DFT results

Compound; Space group; Case; Method; Remark; Highest Γ-point phonon frequency [cm⁻¹]
PbGe2SSeTe; I4mm; on the lattice of Sn2PbSSeTe; PET-MAD-S 1.6 (machine-learned potential); without LO-TO splitting; 246